First-principles data

Crystal, Symmetry, System, Functional, Remark, Result
AlP2, P6/mmm, -, r2SCAN, doubtful, density of states within about 0.2 eV of the Fermi level 0.399 states/eV per atom
TaTi2Al6, C222, -, WC, -, density of states within about 0.2 eV of the Fermi level 1.087 states/eV per atom
In₂PdLa, "Cmmm, no. 65", -, r2SCAN+rVV10, -, density of states within about 0.2 eV of the Fermi level 0.509 states/eV per atom
rock-salt TaC, Fm-3m, -, PBE, -, density of states within about 0.2 eV of the Fermi level 0.313 states/eV per atom; mean Fermi velocity 9.644 10⁵ m/s
HfTa2Nb2N5, I4mm, "+1.5% biaxial strain in the (001) plane, other dimensions held", PBE, doubtful, density of states within about 0.2 eV of the Fermi level 0.386 states/eV per atom; energy relative to the unstrained cell 12.25 meV/atom
Sn₃AgAu, "C2, no. 5", +1.2% shear deformation between [001] and [010], PBE, -, density of states within about 0.2 eV of the Fermi level 0.374 states/eV per atom
Sn₂FeMn₅, "Amm2, no. 38", pressurized to 10 GPa, PBEsol, -, density of states within about 0.2 eV of the Fermi level 0.759 states/eV per atom; spin polarisation near the Fermi level 28.36 %; largest spin moment on one atom 1.549 μB
NiAs-type niobium monosulfide, -, +2% (0001) biaxial strain, MS2, -, "density of states within about 0.2 eV of the Fermi level 0.632 states/eV per atom; mean Fermi velocity 5.692 10⁵ m/s; energy relative to the unstrained cell 9.453 meV/atom; mean in-plane stress, positive in tension 5.381 GPa"